Calculated properties

- half-Heusler ScNiSb in F-43m, neutral Sb vacancy, 48-atom cell: GGA-PBE (remark: doubtful: the moment doesn't fit the electron count, so bands are partly filled on this k-mesh) net magnetic moment of the simulation cell (spin only) 0.741 μB, maximum local spin moment 0.069 μB
- Ga₂AlAsSb₂(100) surface in Imm2, 4.3 Å thick film: SCAN valence band maximum below the vacuum level 5.09 eV
- hexagonal LaCl3 in P63/m: GGA-PBE cell volume per atom 27.4 A^3/atom
- ordered Mg₀.₅Cd₀.₅Se in Cm: DFT-LDA cell volume per atom 26.8 A^3/atom